Simulation summary

r2SCAN+rVV10 run on V2WO8 [Cm] finished: ΔHf = -2.42 eV per atom
DFT-r2SCAN run on tetragonal lead(II) oxide [P4/nmm, no. 129] finished: ΔHf = -1.25 eV per atom [lab value: formation enthalpy -217.3 kJ/mol (litharge, 298 K)]
r2SCAN+U run on LuMoO3 [Pnma] finished: ΔHf = -2.92 eV per atom
r2SCAN+rVV10 run on monoclinic ordered Cs1.5K0.5NaYOF5 [C2/c, no. 15] finished: ΔHf = -3.33 eV per atom
r2SCAN+U run on triclinic MgNiO7P2 [P1, no. 1] finished: ΔHf = -2.46 eV per atom
r2SCAN+rVV10 run on rhombohedral O5SbSiTl [R-3, no. 148] finished: ΔHf = -2.02 eV per atom
DFT-r2SCAN run on KNbMo2Si6N12 [R32] finished: ΔHf = -1.16 eV per atom
DFT-PBEsol run on tetragonal ScSeSi [P4/nmm, no. 129] finished: ΔHf = -1.11 eV per atom
DFT-r2SCAN run on tetragonal GaI2Pd5 [I4/mmm, no. 139] finished: ΔHf = -0.36 eV per atom
DFT-r2SCAN run on monoclinic Cs2LaN4Re [P21, no. 4] finished: ΔHf = -0.81 eV per atom
DFT-r2SCAN run on tetragonal CCa4Nd2OSn2 [P4/mmm, no. 123] finished: ΔHf = -1.18 eV per atom
HSE06+D3 run on trigonal As2Ge2Se4Te [P-3m1, no. 164] finished: ΔHf = -0.10 eV per atom
r2SCAN+rVV10 run on rhombohedral F7NSi [R3m, no. 160] finished: ΔHf = -2.11 eV per atom
DFT-r2SCAN run on Sc2RuN [I4mm] finished: ΔHf = -1.28 eV per atom
HSE06+D3 run on cubic phosphorus trifluoride [Pa-3, no. 205] finished: ΔHf = -2.43 eV per atom
r2SCAN+rVV10 run on monoclinic AsO4Sb [C2/c, no. 15] finished: ΔHf = -1.34 eV per atom